Calculated properties

HfI<sub>4</sub>···SiH<sub>3</sub>NHSiH<sub>3</sub> reactant complex leading to Hf(N(SiH<sub>3</sub>)<sub>2</sub>)I3 and HI in the gas phase, singlet; second reactant: a molecular model of an imide bridge; surface modeled: silicon nitride | ωB97M-V//ωB97X-D3(BJ) (remark: not checked against measurements) | H(298 K) − ΣH(free reactants, 298 K): -57.7 kJ/mol
amorphous indium gallium zinc oxide with an atomic ratio of In:Ga:Zn = 1:1:2, O atom (bonded to 1 Ga and 2 Zn; to 1 In, 1 Ga and 2 Zn without the defect; 2.70 Å from the defect) at an O vacancy holding two H (charge 0; as two H on metals; the missing O was bonded to 3 In and 1 Zn; nearest metals In at 2.1 Å, Zn at 2.3 Å, In at 2.5 Å, In at 2.6 Å and Zn at 3.4 Å) | r²SCAN (remark: such values missed their lab check; a learned potential made the glass; includes a lasting rearrangement of the glass) | oxygen-17 quadrupolar coupling C_Q: 5.65 MHz | quadrupole asymmetry parameter η: 0.29